With HSE06, we obtain for SrPbH2O2ClBr [P3m1] ([11-20] axis strained uniaxially by -0.8%) a strain averaged over the two transverse directions of 0.264 %. Calculations on Mg7MnO8 [P4/mmm] ([110] axis strained uniaxially by -0.5%) with r²SCAN yield a strain averaged over the two transverse directions of 0.099 %. Calculations on CrRuIrGa [R3m] (-2% uniaxial strain along [1-100]) with r²SCAN yield a strain averaged over the two transverse directions of 0.523 %. Calculations on Co2Pt2Ni3 [R-3m] ([1-100] axis strained uniaxially by -1.2%) with PBEsol yield a strain averaged over the two transverse directions of 0.355 %. With HSE06, we obtain for Mg3Cd2ZnTe6 [P-4m2] ([001] axis strained uniaxially by +1.5%) a strain averaged over the two transverse directions of -0.580 %. With r²SCAN, we obtain for Zr3Pd2NiAl3 [P-62m] ([11-20] axis strained uniaxially by -0.5%) a strain averaged over the two transverse directions of 0.183 %. With HSE06, we obtain for RbMg4Sb3 [P4/mmm] ([001] axis strained uniaxially by +1%) a strain averaged over the two transverse directions of -0.114 %. Calculations on NaCdF3 [R3c] ([11-20] axis strained uniaxially by +2%) with HSE06 yield a strain averaged over the two transverse directions of -0.698 %. With r²SCAN, we obtain for ZnInF6 [R-3] ([0001] axis strained uniaxially by +1.2%) a strain averaged over the two transverse directions of -0.772 %. With HSE06, we obtain for InAl3As2P2 [P3m1] ([11-20] axis strained uniaxially by -1%) a strain averaged over the two transverse directions of 0.247 %. Calculations on VNi [P4/mmm] ([001] axis strained uniaxially by -0.5%) with r²SCAN yield a strain averaged over the two transverse directions of 0.154 %. Calculations on Ni2In3 [P-3m1] ([0001] axis strained uniaxially by -1.2%) with r²SCAN yield a strain averaged over the two transverse directions of 0.329 %. With r²SCAN, we obtain for indium bismuthide [P4/nmm] ([110] axis strained uniaxially by -2%) a strain averaged over the two transverse directions of 1.075 %. With r²SCAN, we obtain for CsPtF6 [R-3m] ([1-100] axis strained uniaxially by -1%) a strain averaged over the two transverse directions of 0.276 %. With r²SCAN+D3(BJ), we obtain for NbMo2S3Se3 [P3m1] ([1-100] axis strained uniaxially by -1%) a strain averaged over the two transverse directions of 0.237 %. Calculations on hexagonal Sb2Te [P-3m1] (+3% uniaxial strain along [11-20]) with r²SCAN+D3(BJ) yield a strain averaged over the two transverse directions of -1.129 %.